Formula; Space group; Case; Theory; Remark; Result
monoclinic Mg2Pd5Au5 intermetallic; C2/m, monoclinic; neutral Au vacancy (V_Au) (next to 2 Au, 4 Mg and 6 Pd), 36-atom host supercell, chemical potentials taken from the elemental phases; HSE; doubtful: it includes the strain energy of another functional's geometry; formation energy E_f 1.39 eV
orthorhombic ordered AlAs0.5Sb0.5 (010); Pmc21, orthorhombic; 14.4 Å thick; GGA-PBEsol; -; E_vac − E_CBM 4.17 eV
tetragonal barium cobalt nitride BaCo2N2; I4/mcm, tetragonal; N-site C (C_N), 1 in every 12 substituted; r²SCAN; -; substitutional energy 1.10 eV
tetragonal FeWO4Cl; P4/nmm, tetragonal; neutral W vacancy (V_W), 28-atom supercell; r2SCAN+rVV10; "not the ground state; doubtful: the result may have an error that comes from the set-up or the analysis"; max. atomic spin moment ms 2.518 μB
orthorhombic tantalum rhodium silicide TaRhSi; Pnma, orthorhombic; -; DFT-LDA; -; calculated band-gap energy 0.00 eV
hexagonal Au5Al intermetallic; P-62m, hexagonal; (10-10) face, 17.2 Å thick; r²SCAN; doubtful: it includes the strain energy of another functional's geometry; surface energy per unit area 0.96 J/m^2
HfSn2SiO8; Immm; (001) surface, 10.0 Å film; rMS-RPBEl; -; ionization potential 6.65 eV
rhombohedral ordered YGa1.5Al1.5; R-3m, rhombohedral; neutral antisite Al on the Ga sublattice (Al_Ga), 32-atom host supercell, chemical potentials taken from the elemental phases; r²SCAN; -; formation energy E_f 0.12 eV
L10 AuCu; -; Cu-site Mo (Mo_Cu), 1 in every 16 substituted; r²SCAN; -; density of states within about 0.4 eV of the Fermi energy 0.372 states/eV per atom
delafossite CuInO2; R-3m, rhombohedral; Cu-site W (W_Cu), 1 in every 7 substituted; vdW-DF-cx+U; doubtful; net spin magnetisation per cell 1.002 μB
SrSn2Se3; Pmc21; -; MS1; -; CBM effective mass 0.17 m0
trigonal K3BiAs6Se12; P-3, trigonal; neutral Se vacancy (V_Se) (4-fold site), 44-atom host supercell, chemical potentials taken from the elemental phases; MS0; doubtful: it includes the strain energy of another functional's geometry; formation energy E_f 1.18 eV